First-principles data

Q: What does r2SCAN give for the (010) surface of NaPrFeAlO6 in P21/m?
A: The surface formation energy is 1.87 J m⁻².

Q: What does r2SCAN give for Mg2ZnAs2 in I41/acd?
A: The K0 is 57 GPa.

Q: What does r2SCAN give for Cu3Al4Si4 in Ibam?
A: The rigidity modulus is 44 GPa and the E-modulus is 116 GPa.

Task: estimate the r2SCAN result for InGa5N6 in Pmc2_1.
Answer: rigidity modulus 101 GPa and E-modulus 256 GPa

Q: What does an independent-particle absorption spectrum (r²SCAN, shifted to HSE06's gap) give for Ba2CaMg2As2F4 in I4/mmm (gap: HSE06, wavelength: 193, thickness: 500)?
A: The calculated absorption onset offset E_onset − Eg is 0.83 eV, the real part of the complex refractive index at 193 nm is 1.04 and the double refraction for 193 nm light is 0.045.

Task: estimate the r2SCAN result for PtSiP(10-1) surface in P2_1/c.
Answer: surface formation energy 1.33 J m⁻²

Task: estimate the r²SCAN+rVV10 result for AlSb(11-1) surface in Cm (remark: may be polar).
Answer: surface formation energy 0.63 J m⁻²

Task: estimate the Boltzmann equation in the hybrid HSE06, with Sr's mass set to 40 result for Sr2AlVO6 in Fm-3m (temperature: 300, grain: 20, mass of: Sr, mass: 40.0).
Answer: ⟨κl⟩ (300 K, BTE, HSE06, one element assigned a different mass) 8.15 W/m-K, maximum directional κ_lat at room temperature from the phonon BTE with HSE06 force constants and an artificial mass for one element 8.15 W/m-K, HSE06 Boltzmann-transport lattice thermal conductivity κl along the poorest-conducting direction at room temperature after mass substitution on one element 8.15 W/m-K, ratio of maximum to minimum directional lattice thermal conductivity at room temperature from the Boltzmann transport equation with HSE06 and a modified atomic mass for one element 1.00, directionally averaged lattice thermal conductivity of the isotopically pure crystal at room temperature from the Boltzmann transport equation using HSE06, with an altered atomic mass for one element 8.17 W/m-K and HSE06-BTE average phonon linewidth normalized by frequency at room temperature with mass substitution on one element 2.97 %

Q: What does r²SCAN+rVV10 give for ordered Hg0.8Zn0.2Br2 in R-3m?
A: The rigidity modulus is 6 GPa and the E-modulus is 17 GPa.

Q: What does r²SCANh give for TiPoO4 in C2/c (remark: without LO-TO splitting)?
A: The highest optical phonon frequency at Γ is 702 1/cm.

Q: What does HSE06 give for perovskite HgTiO3 in R-3c?
A: The calculated energy gap is 2.79 eV.

Task: estimate the r2SCAN result for ordered Hf0.5Zr0.5Os in P4/mmm.
Answer: volumetric mass density 15.60 g/cc, energy above the convex hull of competing phases 2 meV atom⁻¹, cohesion energy 7.77 eV atom⁻¹ and density of states at the Fermi level 0.15 per eV per atom